Calculated properties

* Co3(C4O4)2(OH)2 in C2/m: DFT-HSE06 theoretical minimum vertical gap between the valence and conduction bands 3.26 eV
* RbLa$_3$F$_{10}$ in Fm-3m: DFT-r2SCAN theoretical minimum vertical gap between the valence and conduction bands 7.13 eV